Simulation summary

MACE-MPA-0 (machine-learned potential) gives TiSiN2O in Cc a B0 of 77 GPa.
LDA predicts that CsTlF₃ in Fm3̄m, #225 has a heat of formation of -2.41 eV/atom.
r2SCAN gives NiAu₇ in Fm3̄m, #225 (remark: doubtful) a DOS within ~0.2 eV of EF of 0.344 states/eV per atom.
PBE+D4 predicts that Cd₆SSe₅ in P3m1, #156 (+3.38% shear strain between [0001] and [11-20]) has a strain energy per atom of 1.175 meV/atom and a tangential stress of 0.389 GPa.
PET-MAD-S 1.6+D3(BJ) (machine-learned potential) predicts that BiScN2 in C2/m has a heat of formation of -0.69 eV/atom.
PBEsol predicts that Ru₄RhCoAl₆ in P4mm, #99 (+2.25% biaxial strain in the (001) plane) has a theoretical energy band gap of 0.00 eV.
PET-OMat-S (machine-learned potential) predicts that SrZrZn4Sb4 in P2/m (remark: without LO-TO splitting) has a highest optical phonon frequency at Γ of 177 cm-1.
RPBE predicts that InBAl₂N₄ in P4̄2m, #111 has a heat of formation of -0.49 eV/atom.
r²SCAN+D3(BJ) predicts that Ga₂AlN₂P in P3m1, #156 has a theoretical energy band gap of 0.00 eV.
HSE06@PBE predicts that GeSiN₂O in Cc, #9 (+0.5% biaxial strain in the (001) plane) has a theoretical minimum vertical band gap of 5.336 eV.
HSE06@PBE predicts that AlB2N2P in Cm (-1% uniaxial strain along [001]) has a theoretical energy band gap of 1.62 eV.
HSE06@PBE predicts that K2TaNbO6 in P4/mmm (+2% biaxial strain in the (001) plane, other dimensions held) has a theoretical minimum vertical band gap of 3.754 eV.
MACE-MPA-0 (machine-learned potential) gives InScAl₂O₆ in P2₁/c, #14 a frequency of the lowest Γ-point optical mode (negative values denote imaginary frequencies) of -100.1 cm-1.
PBEsol predicts that CuZr in Cm, #8 (-2.4% biaxial strain in the (100) plane) has a lattice constant a of 6.601 Å, a cell length b of 7.968 Å, a unit cell dimension c of 5.226 Å, a calculated density of 7.686 g cm⁻³, a mean nearest-neighbour distance of 2.580 Å and a shortest Cu nearest-neighbour distance of 2.488 Å. Measurements on unstrained CuZr (amorphous) find a density of 7.3 g/cm³ (metallic glass).
PBEsol predicts that La₂AlRuO₆ in P4/mmm, #123 (remark: doubtful: it includes the strain energy of another functional's geometry) has a heat of formation of -2.91 eV/atom.
PBE+D3(BJ) predicts that MgO in Fm-3m (-2.4% uniaxial strain along [111]) has a strain energy per atom of 5.900 meV/atom and a uniaxial stress (+ tensile, − compressive) of -8.162 GPa.
PET-OMAD-S (machine-learned potential) gives InBAs₂ in P4̄m2, #115 a mean atomic volume of 20.1 Å³ per atom.
PET-OMat-S (machine-learned potential) gives BaTiO3 in Amm2 (+3% uniaxial strain along [010], other dimensions held) a strain energy per atom of 6.913 meV/atom and a uniaxial stress (+ tensile, − compressive) of 5.167 GPa.
HSE06 predicts that a freestanding sheet of Bi₂Te₃ has a theoretical minimum vertical band gap of 1.651 eV.
r2SCAN predicts that cubic pyrochlore Pb₂Ta₂O₇ (at 6 GPa) has a directional harmonic mean hole mass ⟨1/mh*⟩⁻¹ of 2.085 m_e.
r2SCAN predicts that AlSiGeNbO₈ in I4̄m2, #119 has a me* of 1.91 m_e.
PBE0@PBE gives a freestanding sheet of BaBi₂Te₄ an electron affinity of 4.17 eV.
HSE06 predicts that HfSiO₄ in Ima2, #46 (at 3 GPa) has a theoretical minimum vertical band gap of 6.040 eV.
PBEsol predicts that ordered Cd₀.₆Hg₀.₄Te in I4̄m2, #119 has a mean atomic volume of 34.4 Å³ per atom.
SCAN gives orthorhombic CsPbBr₃ in Pnma, #62 a theoretical minimum vertical band gap of 3.249 eV.
LDA gives Bi₂Sr₂MgCu₂O₈ in I4/mmm, #139 a heat of formation of -2.00 eV/atom.
PBE gives Na₄Cd₂CS₂ in P4/mmm, #123 (remark: doubtful: the cell is unstable against strain in DFT) an elastic stiffness coefficient c11 of 62.30 GPa, an elastic stiffness coefficient c12 of 41.44 GPa, an elastic stiffness coefficient c13 of 10.01 GPa, an elastic stiffness coefficient c33 of 39.41 GPa and an elastic stiffness coefficient c44 of 11.07 GPa.
PBEsol predicts that RuTa₂NbO₈ in Cmmm, #65 has a DOS within ~0.4 eV of EF of 0.230 states/eV per atom.
PBE gives ordered Hf₀.₅Zr₀.₅O₂ in P2₁/m, #11 (+1.2% biaxial strain in the (010) plane) a strain energy per atom of 2.322 meV/atom and a ⟨σ∥⟩ (tension positive) of 2.806 GPa.
LDA gives wurtzite AlAs a theoretical energy band gap of 1.60 eV. When AlAs (F-43m) is measured, the band gap is 2.17 eV (300 K).
PBEsol predicts that YInGa₂N₄ in R3m, #160 has a me* of 0.26 m_e.
PBEsol predicts that TaNbCN in P3m1, #156 (-1.2% biaxial strain in the (11-20) plane) has a strain along the (112̄0) plane normal of 2.025 %.